First-principles data

The (11-20) surface of ScGaN2 (space group P3m1) (8.4 Å film) was studied in DFT (PBEsol), where its ionization potential (IP) equals 4.39 eV. the ScInO₃(0001) surface (space group R3̄) (14.4 Å thick film) was studied in DFT (LDA), where its ionization potential (IP) equals 6.56 eV.